Computed values

1. WTiLa2S6 in P2_1: r2SCAN+rVV10 magnetic moment per atom 0.00 Bohr magnetons per atom